Calculated properties

According to r2SCAN meta-GGA, Cs2KZrOH5 (I4mm) has a volume of 20.7 Å³ per atom.
At the r2SCAN meta-GGA level, CsRb3Tl2In2Te4 (Pm) shows a formation energy of -0.75 eV per atom.